Computed values

When interstitial H near the HfSiO4/Si(001) interface (0.1 Å into the amorphous HfSiO4 from interface 2, the lower (001) face of Si against HfSiO4, bonded to 2 Si at charge +1, bonded to 1 Si at charge -1) is calculated with HSE (remark: one site in one model; this method missed its lab check), the effective Hubbard correlation energy U of the defect at charge 0 is -0.09 eV.
When Hf0.5Zr0.5O2 (polar orthorhombic Pca2₁) doped with Eu on 12.5% of the cation sublattice and charge-balanced by vacancies on 3.12% of O sites (zero stress, one Hf14Zr14Eu4O62 special quasirandom structure (SQS)) is calculated with DFT-LDA, the mean strain-clamped static permittivity, electronic plus ionic is 24.7, the static dielectric constant along the long a axis at fixed strain is 21.2, the static dielectric tensor component ε22 at constant strain is 25.1 and the εcc(0) at fixed strain, c being the polar axis is 27.8.
We ran r²SCAN on Ni at the Mo(110)/Si-terminated 3C-SiC(111) coincidence interface (substitution at the most open Mo site, coverage one solute per 0.84 nm², 6 and 5 surface cells matched, relative rotation 19.5°, SiC strained 2.3% and 0.2%) (remark: not checked against measurements; an idealized interface, with no sites tried inside the SiC) and found that its ΔE_seg (bulk Mo substitutional reference, negative = exothermic segregation) is -0.54 eV.
We ran DFT-LDA on wurtzite ZnO doped with 25% Be on the cation sites ((0001) film, equibiaxial strain +2%, one SQS realization (Zn36Be12O48), lowest unconstrained path found for polarization switching in 48 f.u.) (remark: not checked against measurements) and found that its switching barrier Eb is 49.7 meV per formula unit.
We ran GGA-PBEsol on O diffusion along the Σ11 (113)[1-10] symmetric tilt grain boundary in bcc Mo (remark: the same calculation in r2SCAN missed its lab check) and found that its ΔE_sub of O relative to the most stable O state there is 0.60 eV and its energy difference between interstitial O and the most stable state of O there is 0.00 eV.
We ran rev-vdW-DF2 on the elementary step CH3N(CH3)CH2CHNCH3* + * → CH3N(CH3)CH2CHNCH2* + H* on NiAl(100) with Al termination (remark: this method missed its lab check) and found that its ETS − EIS, with the adsorbed reactant as initial state is 0.67 eV and its TS energy vs. gas-phase reactant is -2.78 eV.
We ran HSE on Ge on La's site next to a vacancy of La in hexagonal La2O3 [P-3m1] (charge -1, spin 1/2, about C1 symmetry, nucleus: La with 7 O at 2.33 to 2.73 Å, 2.59 Å from the atom with the most spin) (remark: this charge is never the stable one) and found that its N↑ − N↓ in the atom's Voronoi cell is 0.011 electrons, its s-orbital spin population in the atom's PAW sphere is 0.001 electrons, its p-orbital spin population in the atom's PAW sphere is 0.009 electrons, its d-orbital spin population in the atom's PAW sphere is -0.002 electrons and its f-projected spin magnetization within the atom's PAW sphere is 0.003 electrons.
When the recoil ejection of SiBr from the surface of initially bare Si(100), with buckled dimers (p(2×2)), then modified (added HBr: 1.7 per nm²) (kick along the outward normal to the group SiBr as a whole, which has 3 Si-Si bonds to the surface and whose Si lies 2.08 Å below the highest atom, 1.18 nm² cell at 0 K) is calculated with r2SCAN molecular dynamics (remark: this method missed its lab check on differences between elements' cohesive energies; a weaker kick already tears the group apart; the threshold for a recoil of one of its atoms alone could be quite different), the minimum recoil energy for ejection is 18.4 eV and the recoil-threshold to frozen-atom-removal energy ratio is 2.89.
We ran HSE06 ΔSCF on r2SCAN+rVV10 geometries on a Cl atom (in Cl3Si; bonded to Si, and to Al of the surface; Cl-Si 2.14 Å, Cl-surface Al 2.42 Å) of the adsorbed product of the step Si2Cl6 → SiCl3* + SiCl3* (SiCl3 = trichlorosilyl) on bare, unpassivated (10-10) AlN (1.08 nm⁻² coverage) (remark: not checked against measurements; the product may have lower forms) and found that its Cl 2p3/2 binding energy shift relative to Cl bonded to Si in gas-phase Si2Cl6 is -0.72 eV.
When Re on Ge's site in cristobalite-like GeSe2 [I-42d] is calculated with HSE (remark: spin-orbit coupling matters here, and is left out; less sure for a partly filled d or f shell; the host's gap may be too narrow), the (+/0) defect level above the top of the valence band is 0.86 eV and the (+/0) defect level below the bottom of the conduction band is 1.59 eV.
When a substitutional lanthanum impurity at the hafnium site paired with a substitutional lanthanum impurity at the zirconium site in ZrHfO4 [Pc, No. 7] (polar orthorhombic phase, Hf and Zr in alternate (001) planes, charge 0, atom: O with 1 O at 1.50 Å, 2 Hf at 2.21 to 2.27 Å and 1 Zr at 2.40 Å, 4.5 Å from the defect) is calculated with r2SCAN ΔSCF (remark: such values missed their lab check; less sure, as charge may have moved towards the hole), the O 1s core-level shift relative to the same site in the perfect crystal is 3.06 eV, the O 1s binding energy minus its site-averaged value in the defect-free lattice is 2.84 eV and the screening contribution to the O 1s binding-energy shift with respect to the corresponding site in the pristine crystal is -0.07 eV.
When a freestanding 0.43-nm-diameter nanowire oriented along the [001] direction of orthorhombic PdSi [Pnma, No. 62] (6 atoms per unit cell, composition Pd3Si3, T = 300 K, transport along the wire axis) is calculated with r²SCAN (remark: not checked against measurements; partly reconstructed from the ideal cut; gapped, so only thermal carriers conduct and the value is very unsure), the ballistic conductance is 0.000 G₀, the ballistic conductance per unit area is 0.000 ×10¹⁵ S/m², the ballistic conductance per area normalized to the bulk value is 0.000 and the conductivity ratio σ/σ_bulk assuming equal, constant relaxation times is 0.000.
When an O atom (bonded to 3 Ga at 1.86 to 1.98 Å) in Ga2O3 in the amorphous phase (melt-quench model no. 6, without defects) is calculated with r²SCAN (remark: such values missed their lab check; a learned potential made the glass), the NQCC C_Q for ¹⁷O is 5.82 MHz and the asymmetry ηQ of the quadrupole coupling tensor is 0.14.
When a substitutional chlorine impurity at the oxygen site paired with a substitutional lanthanum impurity at the zirconium site in monoclinic ZrO2 (charge -1, spin 1/2, on the O site with 3 Zr at a mean 2.09 Å, about C1 symmetry, nucleus: La with 6 O at 2.24 to 2.47 Å and 1 Cl at 2.78 Å, part of the defect, 3.66 Å from the atom with the most spin) is calculated with DD-PBE0 on HSE06 geometries (remark: hardly checked against measurements for such a metal; the isotropic part lacks core polarization), the isotropic part of the ¹³⁹La hyperfine tensor is -2.62 MHz and the ¹³⁹La dipolar hyperfine term A_dip (A∥ = A_iso + 2A_dip) is 0.68 MHz.
We ran r2SCAN ΔSCF on r2SCAN+rVV10 geometries on a C atom (bonded to 3 H and N; 2.0 Å above the adsorbate-free surface's top heavy atom; one of 2 alike) of intact adsorbed HfCp(NMe2)3 on surface-hydroxylated anatase TiO2(001) (4.7 OH_t/nm²) (0.78 nm⁻² coverage) (remark: its lab check passed, but had no case like this; the real surface's full reconstruction is left out; at best metastable, as a reacted form is lower) and found that its BE(C 1s) relative to E_vac of the surface prior to adsorption (single-line experimental calibration) is 290.28 eV.
We ran ωB97M-V//ωB97X-D3(BJ) on the gas-phase protolysis Rh(EtCp)(cod) + CH3OH → Rh(CH3O)(cod) + EtCpH (EtCpH: 1-ethylcyclopentadiene, cod: 1,5-cyclooctadiene) (remark: this method missed its lab check on transition metals' reaction enthalpies) and found that its ΔHr(T = 298 K) is 165.9 kJ mol⁻¹, its Gibbs free energy of reaction at 100 °C and 1 bar is 155.5 kJ mol⁻¹, its Gibbs free energy of reaction at 200 °C and 1 bar is 152.5 kJ mol⁻¹, its Gibbs free energy of reaction at 300 °C and 1 bar is 149.4 kJ mol⁻¹ and its Gibbs free energy of reaction at 400 °C and 1 bar is 146.4 kJ mol⁻¹.
When a substitutional manganese impurity at the aluminum site in cubic AlGa3P4 [P-43m, No. 215] (ordered alloy) is calculated with r2SCAN with HSE06 band edges (remark: this method missed its lab check), the most positive stable charge is 1 e and the q_min (lowest stable charge state) is -1 e.
We ran r2SCAN+rVV10//rev-vdW-DF2 on the reaction Sc(N(CH3)2)3* → Sc(N(CH3)2)2* + N(CH3)2* on Al/Sc-terminated Al3Sc(111) precovered with 5.4 C2H5 per nm² (supercell area of 2.03 nm²) (remark: the same calculation in rev-vdW-DF2 missed its lab check on clean surfaces' barriers; the layer rearranges into a higher form than its reference, and a lower one may exist; it binds differently on the clean surface) and found that its transition-state energy relative to that on the clean surface, both referenced to the gas phase is 3.13 eV.
We ran r2SCAN on HSE06 geometries on Au on Mg's site in MgO [Fm-3m] (charge +2, spin 1/2, about D4h symmetry, nucleus: Mg with 6 O at 2.04 to 2.11 Å, 4.29 Å from the atom with the most spin, mean of 2 alike) and found that its CQ(²⁵Mg) is -0.83 MHz and its N↑ − N↓ in the atom's Voronoi cell is 0.011 electrons.
We ran r2SCAN+rVV10 on a Hf atom (bonded to 3 N, H and C, and to 3 Rh of the surface) of intact adsorbed HfCp(NMe2)3 on bare Rh(111) (coverage 1.01 per nm²) (remark: partly dissociated, with a bond stretched by over 18%) and found that its minimum Hf–N bond length is 2.09 Å, its d_max(Hf–N) is 2.13 Å, its r(Hf-H) is 2.13 Å, its r(Hf-C) is 2.54 Å, its shortest Hf(adsorbate)–Rh(surface) bond length is 2.62 Å and its maximum bond length r_max(Hf–Rh_surf) is 2.82 Å.
We ran HSE06 (partly with r2SCAN force constants) + T-matrix and Boltzmann transport on a substitutional vanadium impurity at the silicon site in beta-Si3N4 (charge state +1, free-carrier scattering neglected, defect concentration 1 × 10²⁰ cm⁻³) (remark: the same calculation in r2SCAN missed its lab check on dopants that give free carriers; the defect's scattering is probably a little low; this method makes the pure crystal's conductivity far too high) and found that its mean phonon scattering rate at 2 THz due solely to defect-induced IFC changes is 0.26 ns⁻¹, its mean phonon scattering rate at 3 THz due solely to defect-induced IFC changes is 2.5 ns⁻¹, its mean phonon scattering rate at 4 THz due solely to defect-induced IFC changes is 3.9 ns⁻¹, its mean phonon scattering rate at 6 THz due solely to defect-induced IFC changes is 24 ns⁻¹, its mean phonon scattering rate at 8 THz due solely to defect-induced IFC changes is 47 ns⁻¹ and its mean phonon scattering rate at 12 THz due solely to defect-induced IFC changes is 44 ns⁻¹.
We ran PBEsol on HSE06 geometries on a substitutional germanium impurity at the silicon site paired with copper in an interstitial position in alpha-quartz SiO2 [P3221, No. 154] (charge +2, spin 1/2, about C1 symmetry, nucleus: Cu with 4 O at 1.88 to 2.24 Å, part of the defect and with the most spin) and found that its N↑ − N↓ in the atom's Voronoi cell is 0.604 electrons.
We ran optB88-vdW//rev-vdW-DF2 on the reaction SiH2I2* → SiH2I* + I* on Si-terminated tetragonal MoSi2(112) precovered with 5.6 I per nm² (1.24 nm² cell) (remark: the same calculation in rev-vdW-DF2 missed its lab check on clean surfaces' barriers; the barrier may be far too high, as the path may not begin at the reactant's lowest pose; the surface itself rearranges; the layer rearranges into a higher form than its reference, and a lower one may exist; the search may have missed a lower arrangement of the layer; it binds differently on the clean surface) and found that its transition-state energy relative to that on the clean surface, both referenced to the gas phase is 1.23 eV.
We ran r²SCAN on a Zn atom (bonded to 4 O; 3.21 Å from the defect) at an O vacancy holding one H (charge -1; as H on metal; the missing O was bonded to 2 In and 1 Zn; nearest metals Zn at 1.9 Å, In at 2.1 Å, In at 2.2 Å, Zn at 2.6 Å and Zn at 2.9 Å) in amorphous In-Zn oxide (In:Zn = 1:3) (remark: not checked against measurements; a learned potential made the glass; it may ionize in a larger cell; metals trap two of the electrons, and in HSE06 such forms are almost never as stable as charge +1; without the cell's charged background, about 0.2 eV higher per unit of positive charge; with the core hole its sign may differ) and found that its initial-state zinc 1s core-electron binding energy minus its mean value in the film without defects is -0.12 eV and its defect-induced initial-state shift in the Zn 1s binding energy of the same atom is 0.03 eV.
We ran HSE06 + a hydrogenic model with r2SCAN's band mass on silver in an interstitial position in ordered inverse spinel SnZn2O4 [P4122, No. 91] (remark: a lower state may be missing; less sure for a partly filled d or f shell; the host's gap may be too narrow; this method missed its lab check) and found that its (+/0) defect level above the top of the valence band is 3.28 eV and its (+/0) defect level below the bottom of the conduction band is 0.03 eV.
We ran r2SCAN ΔSCF on r2SCAN+rVV10 geometries on a C atom (in C5HF6O2; bonded to 3 F and C; one of 2 alike) of reacted hexafluoroacetylacetone (enol) (split into C5HF6O2 (on Y) and H (on O)) on clean (111) facet of bixbyite-structured Y2O3 (0.52 nm⁻² coverage) (remark: its lab check passed, but had no case like this; other products may be lower; less sure, as electrons probably drifted into a level that the hole pulls down) and found that its BE(C 1s) relative to E_vac of the surface prior to adsorption (single-line experimental calibration) is 297.97 eV.
We ran r2SCAN-D4//ωB97X-D3(BJ) on the product complex of the gas-phase ligand exchange W(CH3)3Cl3 + Al(CH3)3 → W(CH3)4Cl2 + Al(CH3)2Cl (singlet) (remark: not checked against measurements) and found that its relative enthalpy ΔH at 298 K (isolated reactants taken as zero) is -124.4 kJ mol⁻¹.
When the dissociation of SiH2I2* into SiH2I* and I* on the Si-terminated TaSi2(10-12) surface precovered with 11.8 Si atoms/nm² (supercell area of 1.53 nm²) is calculated with harmonic transition-state theory on RPBE//rev-vdW-DF2 (remark: the reactant is unbound in this method, so this means little), the log10(k1/s⁻¹), forward step, T = 200 °C is 5.4, the log10(k1/s⁻¹), forward step, T = 300 °C is 6.7 and the log10(k1/s⁻¹), forward step, T = 400 °C is 7.5.
We ran r2SCAN on HSE06 geometries on cobalt in an interstitial position in alpha-Al2O3 [R-3c, No. 167] (charge +2, spin 3/2, about Ci symmetry, nucleus: Al with 6 O at 1.82 to 1.99 Å and 1 Co at 2.25 Å, 2.25 Å from the atom with the most spin, mean of 2 alike) and found that its ²⁷Al quadrupolar coupling constant is -2.54 MHz and its N↑ − N↓ in the atom's Voronoi cell is -0.009 electrons.
We ran r²SCAN on a Zn atom (bonded to 4 O; 2.84 Å from the defect) at interstitial H (charge +1; as a hydroxyl; nearest metals Zn at 2.4 Å, Ga at 2.5 Å, In at 2.7 Å, Zn at 2.8 Å and Zn at 2.9 Å) in In-Ga-Zn oxide (amorphous, 1:2:1 metal atomic ratio) (remark: such values missed their lab check; a learned potential made the glass) and found that its ⁶⁷Zn quadrupolar coupling constant C_Q is -23.2 MHz and its asymmetry ηQ of the quadrupole coupling tensor is 0.14.
When a gallium antisite on the arsenic site paired with a substitutional silicon impurity at the arsenic site in GaAs (charge +1, spin 1, about Cs symmetry, nucleus: As with 4 Ga at 2.42 to 2.47 Å, 4.03 Å from the atom with the most spin, mean of 2 alike) is calculated with PBEsol on HSE06 geometries (remark: the ground state is unsure; a mean over unlike nuclei or directions; not a gapped ground state in this method), the N↑ − N↓ in the atom's Voronoi cell is 0.053 electrons.
When gaseous GaF (name: gallium monofluoride) is calculated with binary-encounter-Bethe (BEB) theory on G0W0 levels//ωB97X-D3(BJ) (remark: this method missed its lab check), the peak total electron-impact ionisation cross-section is 4.41 Å².